AlPtCoTi (I-4m2, No. 119) by EAM (force field) (remark: doubtful: it relaxed to a cell whose proportions differ from the given one's by over 8%) -> shear modulus (VRH average) 52.92 GPa, Young's modulus E in the Hill approximation 144.3 GPa, elastic constant C11 215.7 GPa, elastic constant C12 154.6 GPa, elastic constant C13 156.7 GPa, elastic constant C33 218.5 GPa
Ta2TiO6 (C2/m), C2/m order with 33% unlike pairs by r²SCAN -> theoretical density 8.157 g/cm3, avg. NN distance rNN 1.986 Å, unit cell dimension a 9.080 Å, b 6.737 Å, cell parameter along the c axis 7.481 Å, ∠(a, c) of the conventional cell 115.8 °
ordered RbInAs0.75P0.25 (P1, No. 1), using the K4In4As3P cell parameters by r²SCAN -> computed min. direct gap 1.232 eV
ordered W0.75Mo0.25S2 (Imm2, No. 44) by r2SCAN+D3(BJ) (remark: doubtful) -> electron band mass 0.57 m_0
NiCu2Ir (I4/mmm, No. 139) by N12 -> average DOS within approximately ±0.2 eV of the Fermi level 1.617 states/eV per atom, mean Fermi speed 1.681 10⁵ m/s, spin polarization near the Fermi level -26.62 %, largest on-site spin moment 0.253 μ_B
ordered PbHf0.5Ti0.5O3 (P4/mmm, No. 123) by r²SCAN -> formation energy -2.7 eV atom⁻¹
O3-ScNaO2 (R-3m, No. 166), +4.5% [0001]/[1-100] shear strain by DD-RSH-CAM -> computed energy gap 7.6 eV
SnRuLa3 (Pm-3m, No. 221) by GGA-PBEsol -> cell volume per atom 31 Å^3/atom